r2SCAN run on Ir1 Mo2 Rh9 (space group P-1, #2) finished: quadrupole coupling size (Ir) = 48.7 MHz, highest NQR line (Ir) = 24.5 MHz
r²SCAN with HSE06 band edges run on Hf3 O8 Zr1 (space group P-1, #2), niobium substituting for zirconium, in the growth that favours it most finished: formation energy with Fermi level in mid gap = -0.66 eV
GW (G0W0@r²SCAN) run on Ag1 Ga1 O4 Zn2 (space group I-42m, #121) finished: calculated least direct gap = 2.37 eV, calculated band gap with spin-orbit coupling = 2.05 eV, calculated least direct gap with spin-orbit coupling = 2.33 eV
r2SCAN run on Ca2 Ir3 V1 (space group P6_3/mmc, #194) finished: field gradient Vzz (Ir) = 35.3 ×10²¹ V/m², field gradient's asymmetry (Ir) = 0.46, quadrupole coupling size (Ir) = 696 MHz, highest NQR line (Ir) = 360 MHz
r2SCAN run on Au1 Ga1 Ti1 (space group P6_3/mmc, #194) finished: field gradient Vzz (Au) = 17.3 ×10²¹ V/m², field gradient's asymmetry (Au) = 0.00
r²SCAN + spin-orbit coupling run on Ir2 Ni1 Zn1 (space group C2/m, #12) finished: magnetic anisotropy constant = 1.90 MJ/m³, magnetic anisotropy energy = 0.63 meV per magnetic atom, magnetic anisotropy field = 18 T, magnetic hardness parameter = 5.86, bound on the energy product = 14 kJ/m³
r²SCAN + spin-orbit coupling run on Mn1 O8 Tc2 (space group C2/m, #12) finished: orbital moments (spins along [1 0 −0.83], Tc) = -0.002 μB
r²SCAN with HSE06 band edges run on RbBiCr4O14 (space group P21/c), interstitial Cr (remark: further charges may be stable) finished: emission width at 300 K (electron capture at charge +4) = 0.49 eV
r²SCAN + spin-orbit coupling run on Ti6Co5Pd (space group Immm) finished: magnetic anisotropy constant = 0.010 MJ/m³, magnetic anisotropy energy = 0.0021 meV per magnetic atom
r2SCAN run on Cu2HgSnSe2S2 (space group C2) finished: rms displacement at 298 K (Cu, a) = 0.141 Å, rms displacement at 298 K (Cu, b) = 0.137 Å, rms displacement at 298 K (Cu, c) = 0.137 Å, rms displacement at 298 K (Hg, a) = 0.145 Å, rms displacement at 298 K (Hg, b) = 0.152 Å, rms displacement at 298 K (Hg, c) = 0.152 Å
r2SCAN run on K2 O12 Os3 Ru1 (space group C2, #5) finished: field gradient Vzz (Ru) = -0.92 ×10²¹ V/m²
r2SCAN run on Al2 Au2 Ba1 (space group I4/mmm, #139), 197Au Mössbauer effect finished: quadrupole splitting (Au) = 0.44 mm/s, field gradient Vzz (Au) = 4.13 ×10²¹ V/m², field gradient's asymmetry (Au) = 0.00
r²SCAN with HSE06 band edges run on strontium lanthanum gallate (SrLaGaO4) (space group I4mm, #107), strontium-on-lanthanum antisite, in the growth that favours it most finished: formation energy with Fermi level in mid gap = -0.55 eV
r2SCAN run on Al1 Fe1 Mn1 Mo1 V1 (space group R3m, #160) finished: Curie Weiss temperature = -35 K
HSE06 + spin-orbit coupling run on SrYAgTe2S (space group Cmcm) finished: undoped Seebeck coefficient (a, 600 K) = 24 μV/K, undoped Seebeck coefficient (b, 600 K) = 234 μV/K, undoped Seebeck coefficient (c, 600 K) = -747 μV/K
r2SCAN run on Al2 In1 N3 (space group Cc, #9) finished: refractive indices for light polarised (at θ = 33° from z and φ = 180° from x) = 2.252, refractive indices for light polarised (at θ = 57° from z and φ = 0° from x) = 2.279
r²SCAN+rVV10 run on Pt2Ge(10-11)/TaAs(001) junction finished: work of separation = 2.42 J/m², contact potential = 0.68 eV
HSE06 with a spin-orbit shift run on 2D heterostructure BiTeI/MoS2 finished: calculated lower sheet's gap = 2.074 eV, calculated upper sheet's gap = 0.974 eV
r2SCAN run on Ca5 O1 Sn3 (space group I4/mcm, #140) finished: elastic constant (C66) = 23.2 GPa
r2SCAN run on Fe1 Ga4 Rh5 (space group P4/mmm, #123) finished: magnetic moment = 0.00 μB per atom
r²SCAN + spin-orbit coupling run on Cr1 Ga2 Ir4 Mg1 (space group P4/mmm, #123) finished: magnetic anisotropy constant = 4.32 MJ/m³, magnetic anisotropy energy = 3.0 meV per magnetic atom
r2SCAN run on TaFeGe (space group Pnma), neutral Ge vacancy, Ge-rich (remark: ends as Fe on Ge's site, 4.3 Å from a vacancy of Fe) finished: change of net moment = 5 μB
r²SCAN+rVV10 with HSE06 band edges run on IrO2(101)/rhombohedral GeTe(11-20) interface (remark: this method failed a lab check: a barrier's change between two metals on one substrate) finished: hole barrier = 0.22 eV
r²SCAN+rVV10 run on Cu3VSe4(100)/NdSF(001) junction finished: work of separation = 0.69 J/m², interface dipole = 0.17 eV
G0W0@HSE06 run on Cu2SnS3 (space group Cc), on the HSE06 structure finished: calculated band gap = 0.98 eV
r2SCAN run on Au1 Ga3 Hf2 (space group Cm, #8) finished: field gradient Vzz (Au) = 15.2 ×10²¹ V/m², field gradient's asymmetry (Au) = 0.45, quadrupole coupling size (Au) = 201 MHz, highest NQR line (Au) = 104 MHz
r2SCAN run on Au2 Pd1 Sr5 (space group I4/mcm, #140) finished: electrons outside the atoms per formula unit = 0.12
r2SCAN run on Co1 Ir1 Si4 Y2 (space group Amm2, #38), 193Ir Mössbauer effect finished: quadrupole splitting (Ir) = -1.28 mm/s, field gradient Vzz (Ir) = -8.29 ×10²¹ V/m², field gradient's asymmetry (Ir) = 0.13
r²SCAN with HSE06's shift run on a-In8Sb57Te35 (remark: a learned potential made the glass; this method failed a lab check: Tauc gap, between like materials) finished: calculated Tauc gap = 0.334 eV
r2SCAN run on alpha-strontium carbodiimide, at 300 K finished: lattice thermal conductivity = 6.8 W/(m K), isotopically pure lattice thermal conductivity = 6.8 W/(m K), lattice thermal conductivity in 100 nm grains = 4.7 W/(m K), lattice thermal diffusivity = 3.9 mm²/s, heat capacity weighted anharmonic linewidth percent of frequency = 1.5
r2SCAN run on Au1 Pt2 Ti2 (space group P4/mbm, #127) finished: field gradient Vzz (Pt) = 12.5 ×10²¹ V/m², field gradient's asymmetry (Pt) = 0.34
r2SCAN run on Au2 Ca3 In9 (space group Immm, #71) finished: field gradient Vzz (Au) = -4.24 ×10²¹ V/m², field gradient's asymmetry (Au) = 0.59, quadrupole coupling size (Au) = 56.0 MHz, highest NQR line (Au) = 29.6 MHz